Simulation summary

| Formula | Space group | Functional | Average DOS within approximately ±0.2 eV of the Fermi level [states/eV per atom] | Average Fermi velocity [10⁵ m/s] | Spin polarisation near the Fermi level [%] | Largest atomic spin magnetic moment [μB] |
|---|---|---|---|---|---|---|
| PtCuCo | F-43m | PBE | 1.362 | 2.130 | -77.15 | 1.947 |